Calculated properties

the reaction Rh(cod)(Cp)* + O* → Rh(Cp)* + cyclo[CH(O)CH2CH2CHCHCH2CH2CH]* on Rh(211) precovered with 7.9 O per nm² (1.78 nm² cell, cod: 1,5-cyclooctadiene) was studied in rev-vdW-DF2 (remark: this method missed its lab check on clean surfaces' barriers; the surface itself rearranges; the layer rearranges into a higher form than its reference, and a lower one may exist; an adsorbate's ring lies on the surface, and has nearly left its metal; the barrier may be too high, as the path starts above the reactants' lowest state; the barrier may be too low, as DFT didn't follow the whole path; DFT didn't follow the whole path), where its E_a relative to separately adsorbed reactants equals 1.54 eV. SiH3Br(ads) → SiH3(ads) + Br(ads) on tetragonal MoSi2(110) (Mo/Si termination) was studied in harmonic transition-state theory on r2SCAN+rVV10//rev-vdW-DF2 (remark: the same calculation in rev-vdW-DF2 missed its lab check on barriers; it probably has a faster way to split), where its 200 °C forward rate constant, log10(k/s⁻¹) equals 11.8, its 300 °C forward rate constant, log10(k/s⁻¹) equals 12.0, its 400 °C forward rate constant, log10(k/s⁻¹) equals 12.1, its log10(k_rev/s⁻¹) at 300 °C, per site at unit coverages equals 10.6 and its base-10 logarithm of the reactive sticking coefficient at 300 °C equals 0.0. Within r²SCAN, near-interface H interstitial in Si3N4/Si(001) (on the a-Si3N4 side, 1.5 Å from interface 2, bonds: 1 N at charge +1, 1 Si at charge -1) (remark: one site in one model; a metastable level in HSE06; the H stays a proton, with its electrons on the stack's own atoms; its depth differs with its charge; the same calculation in HSE06 missed its lab check) is found to have a thermodynamic charge-state transition energy (0/-1) from the top of the silicon valence band of 0.50 eV. The reaction O-H* + Ta(NtBu)(NMe2)3 → O-Ta(NtBu)(NMe2)2* + HNMe2 (first ligand exchange) on hydroxylated α-Al2O3 (0001) with a bridging OH density of 15.3 nm⁻² (1.37 nm² supercell) was studied in HSE06-D3(BJ)//r2SCAN+rVV10 (remark: other bonds change too), where its computed band gap of the thin slab after the reaction step (surface states included, any gas-phase product removed) equals 4.82 eV, its highest occupied orbital energy E_HOMO of the reacted slab (vacuum level at zero, any gaseous product desorbed) equals -5.64 eV and its slab LUMO energy relative to vacuum after the reaction step (any gaseous product removed) equals -0.82 eV. Within r2SCAN+rVV10//rev-vdW-DF2, Al(N(CH3)2)Cp adsorbed on Al-terminated Ni2Al3(10-11) (remark: the same calculation in rev-vdW-DF2 missed its lab check) is found to have a formation energy (reference phases: Al(s), CH4(g), NH3(g), H2(g)) of 6.27 eV. The reaction Ti-O + HCl → Ti-Cl + H-O of one molecule with one Ti-O bond in amorphous phase of TiO2 (local geometry of one bond selected for a low transition state: length 1.92 Å, Ti–O–Ti angles involving it 101° and 131°, 5 O nearest neighbours at the attacked Ti, 3 Ti at the leaving O) was studied in rev-vdW-DF2 on r2SCAN+rVV10 geometries (remark: barely checked against measurements; a learned potential made the glass; probably about 0.2 eV too low, to judge by coupled cluster on molecules; the search is unsure in glasses with a metal; next to no barrier is left with zero-point energy; the attacked bond doesn't fully break), where its activation barrier ΔE‡ referenced to the molecule's most stable precursor state at the bond equals 0.03 eV. Within RPBE//rev-vdW-DF2, the reaction 4 W(s) + N2H4(g) → 2 W2N(s) + 2 H2(g) (remark: not checked against measurements) is found to have a reaction energy (electronic) of -0.59 eV, a ΔG at 200 °C with each gas at 1 bar of -1.44 eV, a ΔG at 300 °C with each gas at 1 bar of -1.52 eV and a ΔG at 400 °C with each gas at 1 bar of -1.60 eV. An ordered monolayer of the carboxylic acid C12H25NO2 (R-COOH → RCOO* + ½ H2, R = 11-aminoundecyl) on clean Ir(111) (5.24 molecules per square nanometre, with 1 in the computational cell) was studied in rev-vdW-DF2 (remark: this kind of calculation missed its lab check), where its film thickness from the topmost atom of the uncoated substrate to the topmost atom of the monolayer, ignoring hydrogen equals 16.1 Å. SiH3N(CH3)2 on the Si-terminated (110) surface of Mo3Si precovered with 5.9 I/nm² (surface cell area 1.35 nm²) was studied in rev-vdW-DF2 (remark: this method missed its lab check on clean surfaces), where its adsorption energy E_ads (negative = bound) equals -0.38 eV. Within r2SCAN+rVV10, an O atom (in HO2; bonded to O, and to Si of the surface) of reacted O2 (turned into HO2 (with H from the slab, on Si)) on β-Si3N4(0001) with 6.0 Si-H and 6.0 NH per nm² (0.67 nm⁻² coverage) (remark: other products may be lower) is found to have an internuclear distance of the oxygen-oxygen bond of 1.46 Å, an O(adsorbate)-Si(surface) bond distance of 1.67 Å and a height along the surface normal, measured from the adsorbate-free slab's topmost heavy atom of 1.2 Å. Within HISS, an O vacancy near the interface of SiO2 on Si3N4 (model 2) (3.2 Å into the amorphous SiO2 from interface 1, at a site bonded to 2 Si) (remark: one site in one model; a metastable level in HSE06; the same calculation in HSE06 missed its lab check) is found to have an ε(+2/+1) − E_VBM, a-Si3N4 of 1.33 eV. Within HSE06, a Bi_Y center in cubic yttria (Y site in a shell of 6 O, mean radius 2.28 Å, charge states +1 and 0 with net moments of 1 μB and 0 μB respectively) (remark: one charge is never the lowest (negative U); such barriers missed their lab check, and real ones can be far lower) is found to have a classical barrier to electron trapping by the defect in charge state +1, from configuration-coordinate curves of 1.94 eV and a Marcus activation energy for electron capture by the defect in charge state +1 of 2.15 eV. Within rev-vdW-DF2 with HSE06 band edges, an Ag_Zn center in MgSe2Zn [P-4m2] (atomically ordered alloy, each species in equilibrium with its pure elemental phase) (remark: not checked against measurements) is found to have a defect formation enthalpy with the Fermi energy at midgap of 1.80 eV and a defect charge state q (E_F at midgap) of -1 e. a free-standing HfO2 slab (parent phase: polar orthorhombic Pca21, orientation: (100), cation layers: 6) (polar axis along c, 2 HF adsorbed on each surface per 25 Å² cell) was studied in PBEsol on r2SCAN+rVV10 geometries (remark: not checked against measurements; the bare film is only metastable), where its adsorption energy per HF relative to the bare film (negative if favorable) equals -1.943 eV. Mg on Ga's site next to interstitial Ga in β-Ga2O3 [C2/m] (charge +1, spin 1/2, on the Ga site with 6 O at a mean 2.00 Å, about C1 symmetry, nucleus: Mg with 6 O at 2.01 to 2.17 Å, part of the defect, 3.22 Å from the atom with the most spin) was studied in DD-PBE0 on HSE06 geometries (remark: this charge is never the stable one; the isotropic part lacks core polarization), where its ²⁵Mg isotropic hyperfine coupling constant equals 0.09 MHz and its anisotropic ²⁵Mg hyperfine coupling constant b (A∥ = a + 2b) equals -0.10 MHz. Within RPBE//rev-vdW-DF2, Ti(N(CH3)2)3Cp adsorbed on Si-terminated C54-TiSi2(111) precovered with 13.2 H per nm² (surface cell area 1.82 nm²) (remark: the same calculation in rev-vdW-DF2 missed its lab check on clean surfaces; the search may have missed a lower arrangement of the layer; may include a further rebuilding of the surface; it binds differently on the clean surface) is found to have a shift in adsorption energy vs. the clean surface (positive if weaker) of -0.06 eV. an extra carbon atom in an interstitial position near the Al2O3/SiC(0001) boundary (4H polytype) (4.0 Å past interface 2 into amorphous Al2O3 on the 4H-SiC(000-1) C face, bonds to 1 Al and 2 O when charged +2, to 5 Al when charged -4) was studied in r²SCAN (remark: one site in one model; includes a wider rearrangement of the stack; not converged with the cell's size; the same calculation in HSE06 missed its lab check), where its effective correlation energy U for defect charge q = +1 equals -0.47 eV. An O atom (of a hydroxyl; neighbours Zn at 1.99 Å (which has 5 O), Zn at 2.03 Å (4 O), Zn at 2.15 Å (5 O); H at 0.967 Å; 0.97 Å from the defect) at interstitial H (charge +1; as a hydroxyl; nearest metals Zn at 2.2 Å, Zn at 2.3 Å, Zn at 2.5 Å, Zn at 2.8 Å and Zn at 2.9 Å) in indium zinc oxide (amorphous, 1 In per 5 Zn) (spectral broadening 1 eV, measured ZnO peak used as the energy calibration standard) was studied in r2SCAN with a full core hole (remark: not checked against measurements; a learned potential made the glass), where its O K-edge absorption intensity at the top of peak 1 of 5 (as a cross section) equals 0.56 Mb, its X-ray absorption cross-section σ at the 2nd of 5 O K-edge peaks equals 0.84 Mb, its O K-edge NEXAFS cross section at the 3rd of 5 maxima equals 1.16 Mb, its oxygen K-edge X-ray absorption cross section at peak 4 of 5 equals 0.63 Mb and its oxygen K-edge X-ray absorption cross section at peak 5 of 5 equals 0.48 Mb. Within r²SCAN, an O atom (bonded to 1 Ga and 2 Zn; 3.33 Å from the defect) at an O vacancy (charge 0; the missing O was bonded to 2 Ga and 1 Zn; nearest metals Ga at 1.2 Å, Ga at 1.6 Å, Zn at 2.5 Å, Ga at 3.1 Å and Ga at 3.3 Å) in gallium zinc oxide (amorphous, 5 Ga per 1 Zn) (remark: such values missed their lab check; a learned potential made the glass) is found to have a ¹⁷O QCC (C_Q) of 5.01 MHz and an EFG tensor asymmetry of 0.46. Within r²SCAN, Tl-doped 3C-SiC (F-43m) with 6.25% of the Si sites substituted (3.0×10²¹ cm⁻³) (periodically repeated neutral dopants, lattice constants fixed at the undoped r2SCAN values, no SOC) (remark: not checked against measurements; its carriers are neither clearly free nor bound) is found to have a ΔE_C on doping (host-core aligned) of 0.319 eV, a band-unfolding weight of the CBM state of 87 % and a Tl share of the CB edge of 6.3 %. a freestanding (111)-oriented monoclinic Hf0.5Zr0.5O2 (P21/c) thin film with a thickness of 6 cation layers (Hf and Zr in alternate planes, bare, 1 Sr on Hf sites and 1 O vacancy per 49 Å² cell, dopants in the second cation layer) was studied in r2SCAN+rVV10 (remark: not checked against measurements), where its layer-resolved mean bond-vector change on doping, cation layer 1 from the dopant side equals 0.50 Å, its layer-resolved mean bond-vector change on doping, cation layer 2 from the dopant side equals 0.41 Å, its layer-resolved mean bond-vector change on doping, cation layer 3 from the dopant side equals 0.11 Å, its layer-resolved mean bond-vector change on doping, cation layer 4 from the dopant side equals 0.05 Å, its layer-resolved mean bond-vector change on doping, cation layer 5 from the dopant side equals 0.02 Å and its layer-resolved mean bond-vector change on doping, cation layer 6 from the dopant side equals 0.01 Å. Within r²SCAN, gallium nitride (GaN) [F-43m] (tensile loading in the [100] direction, uniaxial stress state) (remark: past the first instability in r2SCAN) is found to have a lateral strain in the [010] direction at 35% elongation of -5.4 %, a lateral strain in the [010] direction at 37.5% elongation of -5.3 %, a lateral strain in the [010] direction at 40% elongation of -5.3 %, a lateral strain in the [010] direction at 42.5% elongation of -5.3 %, a lateral strain in the [010] direction at 45% elongation of -5.2 % and a lateral strain in the [010] direction at 47.5% elongation of -5.4 %. Within r²SCAN, a Zn atom (bonded to 4 O; 3.81 Å from the defect) at an O vacancy with one H 2.1 Å away (charge -1; as H on metal; the missing O was bonded to 1 Ga and 3 Zn; the metals nearest to the vacant site are Ga at 1.7 Å, Zn at 1.8 Å, Zn at 2.0 Å, Zn at 2.6 Å and Zn at 2.7 Å) in a-InGaZnO4 model prepared by cooling at 270 K/ps (remark: not checked against measurements; a learned potential made the glass; it may ionize in a larger cell; metals trap two of the electrons, and in HSE06 such forms are almost never as stable as charge +1; includes a lasting rearrangement of the glass; without the cell's charged background, about 0.2 eV higher per unit of positive charge; with the core hole its sign may differ) is found to have an initial-state zinc 1s core-electron binding energy minus its mean value in the film without defects of 0.14 eV and a defect-induced initial-state shift in the Zn 1s binding energy of the same atom of -0.12 eV. An O atom (of a hydroxyl; neighbours Zn at 2.06 Å (which has 4 O), Zn at 2.21 Å (4 O), Zn at 2.30 Å (5 O); H at 0.973 Å; 0.97 Å from the defect) at interstitial H (charge +1; as a hydroxyl; nearest metals Zn at 2.5 Å, Zn at 2.5 Å, Zn at 2.7 Å, Zn at 2.9 Å and Zn at 3.2 Å) in gallium zinc oxide (amorphous, 1 Ga per 2 Zn) was studied in r2SCAN with half a core hole (remark: such values missed their lab check; a learned potential made the glass; includes a lasting rearrangement of the glass), where its ΔE_onset (O K-edge XAS, relative to the same atom without the defect) equals 1.88 eV and its O K-edge NEXAFS centroid shift referenced to the same atom without the defect equals 1.01 eV. Within PBEsol on HSE06 geometries, a Mn_Si center in zinc blende silicon carbide (3C polytype, charge +1, spin 1, about Td symmetry, nucleus: C with 3 Si at 1.91 Å and 1 Mn at 1.92 Å, 1.92 Å from the atom with the most spin, mean of 4 alike) (remark: may be spin-contaminated) is found to have a ¹³C Fermi contact term a of -14.1 MHz, a dipolar ¹³C hyperfine coupling constant T (A∥ = a_iso + 2T) of -1.55 MHz and a site spin magnetisation (Voronoi-cell integration) of -0.038 electrons. Within G0W0@ωB97X-D3(BJ)//ωB97X-D3(BJ), gaseous SiF3(dmae) (name: (2-dimethylaminoethoxy)trifluorosilane) is found to have an E_B of occupied level 19 (numbered from the HOMO, degenerate levels grouped) of 19.0 eV. The reaction Ge-Ge + CH3OH → Ge-OCH3 + H-Ge of one molecule with one Ge-Ge bond in amorphous phase of GeSe (one 2.6 Å bond taken as representative, with the attacked Ge bonded to 3 Se and 1 Ge and the leaving Ge bonded to 2 Se and 1 Ge at angles of 94° and 103° to the bond) was studied in r2SCAN on r2SCAN+rVV10 geometries (remark: not checked against measurements; a learned potential made the glass), where its pre-reaction complex (PRC) formation energy from the free gas molecule and the empty glass host equals 0.55 eV. N diffusing interstitially in dimolybdenum carbide (Mo2C) [Pbcn] (at the energy minimum N displaces one C atom and sits on its lattice site) was studied in r2SCAN+rVV10 on rescaled r2SCAN geometries (remark: not checked against measurements; the lowest interstitial has a host atom off its site, which may take a high barrier to reach; in the undisturbed crystal it would dissolve less, bind to vacancies more strongly and perhaps move faster; reaching this path from the most stable site may cost more), where its E_m along [001] (no ZPE) equals 1.57 eV and its diffusion barrier along [001] with r2SCAN zero-point correction equals 1.56 eV. The reaction 1/2 H2(g) → H(surface) on Ge(111):H (one H atop each top-layer Ge atom) at an added H coverage of 9.6 per nm² (1.25 nm² surface cell) was studied in HSE06//r2SCAN+rVV10 (remark: r2SCAN+rVV10 missed its lab check on metals; a rebuilt layer, which a real surface needn't reach), where its ΔE_r averaged over coverage from 0 to this value equals 0.19 eV and its mean differential reaction energy over the coverage step from 6.4 per nm² to this coverage equals 0.17 eV. A C atom (in C12H21O5Ti; bonded to 3 H and C; C-C 1.49 Å) of the adsorbed product of the step O-Ti(C5Me5)(OMe)2* + O3 → O-Ti(OMe)2(C5Me5O3)* (earlier: Ti(C5Me5)(OMe)3 binds at O-H and loses OMe as MeOH) on α-cristobalite SiO2(101) with 4.9 single silanols per nm² (coverage 0.61 per nm²) was studied in r2SCAN+rVV10 (remark: the product may have lower forms), where its min. C-H bond distance equals 1.09 Å, its distance from C to its farthest bonded H neighbor equals 1.10 Å and its height along the surface normal, measured from the adsorbate-free slab's topmost heavy atom equals 4.6 Å. the reaction Mo(C6H6)(CO)3* + O* → Mo(cyclo[CCHCHCHCHCH])(CO)3* + OH* on Mo(110) precovered with 9.1 O per nm² (surface cell area 1.75 nm²) was studied in optB88-vdW//rev-vdW-DF2 (remark: the same calculation in rev-vdW-DF2 missed its lab check on clean surfaces' barriers; the barrier may be far too high, as the path may not begin at the reactant's lowest pose), where its E_a relative to separately adsorbed reactants equals 2.93 eV. Within GGA-PBEsol, rhodium aluminide (RhAl) [Pm-3m] (sheared along [1-11] on (110), cell otherwise free to relax) (remark: the same calculation in r2SCAN missed its lab check) is found to have an ideal shear strength (ISS) taken as the first peak in true stress of 13.6 GPa.